DFT results

LAK on r2SCAN geometries gives an O atom (bonded to 2 In and 1 Ga at 1.84 to 2.10 Å) in low-density a-InGaZnO4 (ρ = 4.75 g/cm³) (defect-free, quenched sample 3) (remark: such values missed their lab check; a learned potential made the glass) a ¹⁷O NMR quadrupolar coupling parameter C_Q of 4.16 MHz.